Calculated properties

## Ru3CoNi2Al6 in Amm2, neutral vacant Ru site (Va_Ru) (next to 8 Al, 1 Ni and 5 Ru), 24-atom host supercell
hybrid DFT (HSE06) results
density of states within about 0.4 eV of the Fermi level: 0.201 states/eV per atom